With PBEsol, we obtain for the step along [0001] on the (10-10) surface of Co (cobalt) (No. 194) (unreconstructed, terrace ending in a close pair of planes, one layer high, from the vicinal (4-1-30) surface with terraces 8.6 Å wide, lowest-energy edge termination in PBEsol, whose least coordinated atom is Co with 7 neighbours) (remark: the same calculation in r2SCAN+rVV10 missed its lab check) an energy to form one repeat length of step edge of 640 meV and a formation energy per unit length of step edge of 161.6 meV/Å.